Simulation summary

According to HSE, the hydrogen interstitial adjacent to an aluminum substitutional on germanium in alpha-quartz germania (space group P3121) (charge +1, spin 1/2, about C1 symmetry, nucleus: Ge with 4 O at 1.72 to 1.83 Å, 1.83 Å from the atom with the most spin) (remark: HSE06, which gave the structure, may spread the hole too far; the isotropic part lacks core polarization) has a ⁷³Ge hyperfine principal value A_1 (ordered by increasing magnitude) of 11.5 MHz, a principal HFCC A(⁷³Ge), intermediate in magnitude of 12.0 MHz and a largest-magnitude principal value of the ⁷³Ge hyperfine tensor of 12.8 MHz.